DFT results

RbLuMnTe3 (Cmcm) by r²SCAN+rVV10 -> electron effective mass 1.80 m0
C$_6$H$_{10}$N$_2$O$_2$ (P$\bar{1}$) by r²SCAN+rVV10 -> electron effective mass 4.00 m0
C$_{14}$H$_{12}$O$_8$Zn$_2$ (I4$_1$/a) by r²SCAN+rVV10 -> electron effective mass 4.90 m0
Ra2CuO3 (Immm) by DFT-r2SCAN -> electron effective mass 1.00 m0
Ba$_2$HIO$_6$ (Cm) by DFT-r2SCAN -> electron effective mass 0.64 m0
arsenic pentafluoride (P6$_3$/mmc) by r²SCAN+rVV10 -> electron effective mass 0.84 m0
MnAsO$_4$·H$_2$O (C2/c) by r²SCAN+U -> electron effective mass 6.20 m0
La$_3$NbO$_4$Se$_2$F$_2$ (Pnma) by DFT-r2SCAN -> electron effective mass 2.30 m0
ZnSnTeO$_6$ (P$\bar{3}$1c) by DFT-r2SCAN -> electron effective mass 0.27 m0
ordered Ba$_{0.5}$Sr$_{0.5}$NiO$_3$ (P$\bar{6}$m2) by r²SCAN+U -> electron effective mass 2.00 m0
TaC2H6SeCl5 (Cmc21) by r²SCAN+rVV10 -> electron effective mass 8.50 m0
KPaUO6 (Imma) by DFT-r2SCAN -> electron effective mass 28.00 m0